VO(PO4) (P4/n, No. 85) by r2SCAN => K0 45 GPa
Mn8H5 (P-4m2, No. 115) by r2SCAN => K0 101 GPa
CuHg2AlTe4 (I-42m, No. 121) by r2SCAN+rVV10 => K0 50 GPa
NaSbI4 (C2/m, No. 12) by r2SCAN+rVV10 => K0 13 GPa
Mn12Fe17 (I-43m, No. 217) by r2SCAN => K0 115 GPa
Cu2Ga2Te3Se (C2, No. 5) by r2SCAN+rVV10 => K0 61 GPa
NiRhTeO6 (P42nm) by r2SCAN+U => K0 213 GPa
U2Co2Al (P4/mbm) by r2SCAN => K0 109 GPa